DFT results

With RPBE//rev-vdW-DF2, we obtain for the loss of one H atom from adsorbed CH₂NH to the Ru(0001) surface, leaving CH₂N* and H* a forward barrier E_a,fwd, referenced to the adsorbed reactant of 0.79 eV and an E_TS relative to the gas-phase reactant of -0.26 eV.
Calculations on a surface W atom (bonded to H and 10 W, and to S of the adsorbate; 0.1 Å above the adsorbate-free surface's top heavy atom) beside reacted MeSH (split into CH3S (on W) and H (on W)) on adsorbate-free W (110) facet (coverage 0.88 × 10¹⁴ cm⁻²) with r2SCAN+rVV10 (remark: other products may be lower) yield a bonded W–H distance of 2.03 Å, a W-W bond length (min) of 2.70 Å, a W-W bond length (max) of 3.20 Å and a W–S bond length to the adsorbate of 2.45 Å.
Calculations on the reaction O-InMe2* + NH2 → O-InMe(CH2)* + NH3 (hydrogen abstraction by a radical; following O-H* + InMe3 → O-InMe2* + CH4; the grafted In is bonded to one O and one OH of the surface) on (101) surface of α-cristobalite SiO₂ with 4.9 Q³ silanols per nm² (simulation cell of area 1.63 nm²) with HSE06-D3(BJ)//r2SCAN+rVV10 (remark: not checked against measurements; no other adsorption site was searched) yield a ΔE_ads of the pre-reaction complex (negative when bound) of -0.22 eV.
With DFT (r2SCAN), we obtain for an O atom (bonded to 1 In, 1 Ga and 1 Zn; 2.84 Å from the defect) at an O vacancy holding one H (charge -1; as H on metal; the missing O was bonded to 1 In, 1 Ga and 2 Zn; nearest metals Ga at 1.9 Å, Zn at 2.4 Å, Zn at 2.5 Å, In at 2.9 Å and Ga at 3.4 Å) in InGaZnO₄ (amorphous, quench rate = 270 K/ps) (remark: such values missed their lab check; a learned potential made the glass; it may ionize in a larger cell; metals trap two of the electrons, and in HSE06 such forms are almost never as stable as charge +1) a C_Q(¹⁷O) of 5.05 MHz and a quadrupolar asymmetry parameter η_Q of 0.55.
With RPBE//r2SCAN+rVV10, we obtain for the reaction Hf* + F* + Al(CH3)3(g) → Hf(CH3)* + AlF(CH3)2(g) at a top Hf atom (originally bonded to 5 F and 1 O) on amorphous HfO2 with 6.7 F per nm² (1.19 nm² cell) (remark: not checked against measurements; one patch of a glass that a learned potential made; the surface is metastable, as it has a lower form) an energy change on ligand uptake of 0.27 eV.
With PBEsol at r2SCAN's lattice, we obtain for the N–vacancy complex (N_{O}–v_{Al}) in theta-Al₂O₃ (charge +3, at a 3-fold site of O, Cs symmetry, local vibrational mode: the 2nd highest of 2) (remark: its lab check passed, but had no case like this) an ω_harm of 1046 cm⁻¹.
Calculations on interstitial H in diamond cubic Si [Fd-3m] (charge -1, no free-carrier scattering, 1e20 defects/cm³, 300 K, relaxation-time approximation) with HSE06 (partly with r2SCAN force constants) + T-matrix and Boltzmann transport (remark: the same calculation in r2SCAN missed its lab check on dopants that give free carriers; from a small supercell, whose images affect the defect strongly) yield a phonon frequency at 50% thermal conductivity accumulation of 1.9 THz and a mean free path below which phonons carry 50% of the heat of 1300 nm.
With HSE06 ΔSCF on r2SCAN geometries, we obtain for the O–O complex (O_{S}–O_{S}) in 2H-MoS₂ (2H polytype, at the measured lattice, charge 0, atom: Mo with 2 O at 2.06 Å and 4 S at 2.40 Å, 2.1 Å from the defect) (remark: such values missed their lab check, which had only other elements) a binding-energy shift of the Mo 3d photoemission peak from its position in the defect-free material of 0.50 eV.
Calculations on HfCl4 adsorbed on a full inhibitor layer of ethanol (bound by EtOH → C2H5O* + H*; 5.1 per nm²) on bare C54-TiSi2(001) (1.57 nm² cell, gas at 10 Pa) with transition-state theory on rev-vdW-DF2//r2SCAN+rVV10 (remark: not checked against measurements; the slab has a lower form; with estimated vibrations) yield a log₁₀ of the equilibrium fractional surface coverage of the undissociated molecule at 250 °C, reactions excluded of -10.5.